Simulation summary

1. hexagonal CaAuSb in P6_3mc, (10-10)-plane biaxial strain: +2.4%, cell clamped out of plane: r²SCAN (remark: doubtful: the k-mesh, or the interpolation on it, may be too coarse) density of electronic states g(E) within roughly 0.2 eV on either side of the Fermi level 0.039 states/eV per atom
2. rhombohedral Fe3Si2 in R-3m, (0001)-plane biaxial strain: -2.25%, cell clamped out of plane: PBEsol+DMFT maximum PM-phase persistent d-shell moment 0.818 μB, largest instantaneous d-shell magnetic moment 1.849 μB, mass enhancement m*/m 2.128